Calculated properties

amorphous In-Ga-Zn oxide (In:Ga:Zn = 1:3:6), O atom (bonded to 1 In, 1 Ga and 2 Zn; to 1 In, 1 Ga and 1 Zn without the defect; 2.96 Å from the defect) at an O vacancy (charge +2; the missing O was bonded to 1 In and 3 Zn; nearest metals Zn at 2.0 Å, Zn at 2.0 Å, In at 2.4 Å, Zn at 2.5 Å and Zn at 2.9 Å)
functional: LAK on r2SCAN geometries
remark: such values missed their lab check; a learned potential made the glass; the sign means little, as η is near 1
quadrupole coupling C_Q of ¹⁷O: -3.11 MHz

HfO2/SiO2 bilayer on (110) silicon, O atom (bonded to 3 Hf at 2.03 to 2.29 Å; 2.4 Å from the defect's centre; 3.2 Å into the amorphous HfO2 from the SiO2/HfO2 interface nearest the channel's upper face) at an O vacancy (charge 0; 2.9 Å into the amorphous HfO2 from the SiO2/HfO2 interface nearest the channel's upper face) in a stack
functional: r2SCAN ΔSCF on HSE06 geometries
remark: atoms' shifts narrowly missed their lab check; one small model of the interface; not converged with the cell's size
core-level O 1s binding-energy shift (relative to the same atom without the defect): -0.10 eV

reaction Al(CH3CH(CH2)CH3)I2* → AlI2* + CH3CH(CH2)CH3* on Al/Cu-terminated θ-CuAl2(101)
functional: r2SCAN+rVV10//rev-vdW-DF2
remark: this method puts whole depositions too far uphill
reaction energy (each species adsorbed separately): 0.32 eV

a-In–Ga–Zn–O with cation ratio In:Ga:Zn = 1:4:1, O atom (bonded to 1 In and 2 Ga at 1.82 to 2.17 Å), quenched sample no. 5, free of defects
functional: LAK on r2SCAN geometries
remark: such values missed their lab check; a learned potential made the glass
quadrupole coupling C_Q of ¹⁷O: 5.02 MHz